Computed values

* bulk MgCl2 [R-3m], etch reaction MgCl2(s) + 2 CO(g) → MgCl2(CO)2(g): RPBE//r²SCAN+rVV10 (remark: only r2SCAN+rVV10 has a lab check's verdict) overall reaction energy per atom removed 0.94 eV
* bulk solid YF₃ [Pnma], etch reaction YF3(s) + CH4(g) → YF2(CH3)(g) + HF(g): RPBE//r²SCAN+rVV10 (remark: only r2SCAN+rVV10 has a lab check's verdict) overall reaction energy per atom removed 5.27 eV
* bulk GaF3 [R-3c], etch reaction GaF3(s) + Hhfac(g) → GaF2(hfac)(g) + HF(g): rev-vdW-DF2//r²SCAN+rVV10 (remark: only r2SCAN+rVV10 has a lab check's verdict) overall reaction energy per atom removed 1.53 eV
* NiCl₂(101̄4), reaction Ni* + 2 Cl* + CO(g) → Ni vacancy + NiCl2(CO)(g) at a top Ni atom (originally bonded to 5 Cl), 1.44 nm² cell: rev-vdW-DF2//r²SCAN+rVV10 (remark: not checked against measurements; another spin state is close in energy) overall reaction energy per atom removed 1.89 eV
* fluorinated rutile SnO₂(110) surface with F coverage of 9.3 nm⁻², reaction Sn* + 4 F* + SiCl4(g) → Sn vacancy + SnF3Cl(g) + SiFCl3(g) at a top Sn atom (originally bonded to 5 O and 1 F), 1.29 nm² cell: HSE06-D3(BJ)//r²SCAN+rVV10 (remark: r2SCAN+rVV10 missed its lab check on which materials etch; sensitive to the slab's thickness) overall reaction energy per atom removed 4.80 eV
* clean a-HfO₂, reaction Hf* + 4 CF3COOH(g) → Hf vacancy holding 4 H + Hf(CF3COO)4(g) at a top Hf atom (originally bonded to 5 O), 1.19 nm² cell: RPBE//r²SCAN+rVV10 (remark: r2SCAN+rVV10 missed its lab check on which materials etch; one patch of a glass that a learned potential made) overall reaction energy per atom removed -2.10 eV
* amorphous HfOF2, reaction Hf* + 4 F* + 2 Hhfac(g) → Hf vacancy + HfF2(hfac)2(g) + 2 HF(g) at a top Hf atom (originally bonded to 6 F), 1.39 nm² cell: r²SCAN+rVV10 (remark: this method missed its lab check on which materials etch; one site of one small amorphous model) overall reaction energy per atom removed 2.42 eV
* bare (101̄0) surface of wurtzite ZnO, reaction Zn* + 2 HCl(g) + 2 NMe3(g) → Zn vacancy holding 2 H + ZnCl2(NMe3)2(g) at a top Zn atom (originally bonded to 3 O), 1.34 nm² cell: RPBE//r²SCAN+rVV10 (remark: not checked against measurements) overall reaction energy per atom removed -2.54 eV